Calculated properties

Within scalar-relativistic r²SCAN, a neutral H atom interacting with a neutral Sn atom in vacuum (lowest electronic state found, positive if the Sn end is positive) is found to have a dipole moment function μ(R) at R = 0.25 Å of 0.09 D, a dipole moment function μ(R) at R = 0.3 Å of 0.10 D, a dipole moment function μ(R) at R = 0.35 Å of 0.10 D, a dipole moment function μ(R) at R = 0.4 Å of 0.09 D, a dipole moment function μ(R) at R = 0.45 Å of 0.05 D and a dipole moment function μ(R) at R = 0.5 Å of 0.01 D.